Computed values

Calculations on Rb2MoS4 (Pnma, #62) with r²SCAN+rVV10 yield a n(Rb 4p) per atom summed over filled states of 6.0, a mean energy of the filled rubidium 4p states measured from the valence band edge of -9.87 eV, a n(Mo 4d) per atom summed over filled states of 4.9, a n(S 3p) per atom summed over filled states of 4.6 and a mean energy of the filled sulfur 3p states measured from the valence band edge of -1.74 eV. With r²SCAN+U, we obtain for Mn2InO5 (Pbam) a n(Mn 3d) per atom summed over filled states of 4.8, a mean energy of the filled manganese 3d states measured from the valence band edge of -3.84 eV, a n(In 5s) per atom summed over filled states of 0.5, a mean energy of the filled indium 5s states measured from the valence band edge of -5.64 eV, a n(In 5p) per atom summed over filled states of 0.7 and a mean energy of the filled indium 5p states measured from the valence band edge of -4.23 eV. With r2SCAN, we obtain for ScHfNi2Ga4 (Amm2, #38) a n(Ga 4s) per atom summed over filled states of 1.1, a centroid of the occupied Ga 4s PDOS (EF = 0) of -7.22 eV, a n(Ga 4p) per atom summed over filled states of 2.4 and a centroid of the occupied Ga 4p PDOS (EF = 0) of -3.60 eV. Calculations on PbLuCuSe2S (Cmcm, #63) with r2SCAN yield a n(Pb 6s) per atom summed over filled states of 2.0, a mean energy of the filled lead 6s states measured from the valence band edge of -7.69 eV, a n(Pb 6p) per atom summed over filled states of 1.4, a n(Lu 5d) per atom summed over filled states of 2.0, a n(Lu 4f) per atom summed over filled states of 14 and a mean energy of the filled lutetium 4f states measured from the valence band edge of -4.68 eV. Calculations on La3MgO (Pmmm, #47) with r²SCAN+rVV10 yield a n(La 5d) per atom summed over filled states of 2.2, a centroid of the occupied La 5d PDOS (EF = 0) of -1.23 eV, a n(La 4f) per atom summed over filled states of 0.1, a centroid of the occupied La 4f PDOS (EF = 0) of -1.73 eV, a n(O 2p) per atom summed over filled states of 4.7 and a centroid of the occupied O 2p PDOS (EF = 0) of -5.24 eV. With r2SCAN, we obtain for Y3MgIr2PtZn2 (Amm2, #38) a n(Y 4d) per atom summed over filled states of 2.2, a centroid of the occupied Y 4d PDOS (EF = 0) of -2.70 eV, a n(Ir 5d) per atom summed over filled states of 8.3, a centroid of the occupied Ir 5d PDOS (EF = 0) of -2.45 eV, a n(Pt 5d) per atom summed over filled states of 9.3 and a centroid of the occupied Pt 5d PDOS (EF = 0) of -3.53 eV. With r2SCAN, we obtain for YbAu2In4 (P2_1/m, #11) a n(In 5s) per atom summed over filled states of 1.1, a centroid of the occupied In 5s PDOS (EF = 0) of -5.77 eV, a n(In 5p) per atom summed over filled states of 2.1 and a centroid of the occupied In 5p PDOS (EF = 0) of -3.38 eV. With r²SCAN+rVV10, we obtain for K2MoS4 (Pnma, #62) a n(K 3p) per atom summed over filled states of 6.0, a mean energy of the filled potassium 3p states measured from the valence band edge of -12.89 eV, a n(Mo 4d) per atom summed over filled states of 4.9, a n(S 3p) per atom summed over filled states of 4.6 and a mean energy of the filled sulfur 3p states measured from the valence band edge of -1.88 eV. With r2SCAN, we obtain for La2Ni4Al3 (Cmce, #64) a n(La 5d) per atom summed over filled states of 2.5, a centroid of the occupied La 5d PDOS (EF = 0) of -2.71 eV, a n(La 4f) per atom summed over filled states of 0.2, a centroid of the occupied La 4f PDOS (EF = 0) of -1.81 eV, a n(Ni 3d) per atom summed over filled states of 8.9 and a centroid of the occupied Ni 3d PDOS (EF = 0) of -2.05 eV. With r²SCAN+rVV10, we obtain for C13H17FO2 (C2, #5) a n(C 2p) per atom summed over filled states of 2.9, a mean energy of the filled carbon 2p states measured from the valence band edge of -4.35 eV, a n(H 1s) per atom summed over filled states of 0.7, a mean energy of the filled hydrogen 1s states measured from the valence band edge of -5.24 eV, a n(O 2p) per atom summed over filled states of 4.6 and a mean energy of the filled oxygen 2p states measured from the valence band edge of -3.37 eV. With r²SCAN+rVV10, we obtain for MgCd4S5 (R3m, #160) a n(Cd 4d) per atom summed over filled states of 10, a mean energy of the filled cadmium 4d states measured from the valence band edge of -7.53 eV, a n(S 3p) per atom summed over filled states of 5.3 and a mean energy of the filled sulfur 3p states measured from the valence band edge of -2.02 eV. Calculations on Ti4AuAlC2 (P-6m2) with r2SCAN yield a n(C 2p) per atom summed over filled states of 3.4 and a centroid of the occupied C 2p PDOS (EF = 0) of -3.43 eV.